{"compound": "La4Mg3Zn", "space_group": "Im-3m, cubic", "method": "PW91", "remark": "doubtful: it includes the strain energy of another functional's geometry", "enthalpy of mixing ΔH_mix from the Pm-3m end members LaZn and LaMg [meV/atom]": 20.13}